Task: estimate the r2SCAN ΔSCF on r2SCAN+rVV10 geometries result for a Br atom (bonded to Zr, and to Cu of the surface; one of 2 alike) of intact adsorbed ZrBr4 on clean Cu(111) (1.14 nm⁻² coverage) (remark: its lab check passed, but had no case like this).
Answer: core-level Br 3d5/2 binding energy (from the Fermi level, calibrated to one measured line) 68.94 eV